Computed values

When an F atom (in CHF2; bonded to C; one of 2 alike) of reacted CF2 (turned into CHF2 (with H from the slab, on Si)) on (111) face of silicon whose topmost atoms each carry a single hydrogen atom (0.87 nm⁻² coverage) is calculated with r²SCAN ΔSCF on r²SCAN+rVV10 geometries (remark: other products may be lower), the BE(F 1s) relative to E_vac of the surface prior to adsorption (single-line experimental calibration) is 691.25 eV.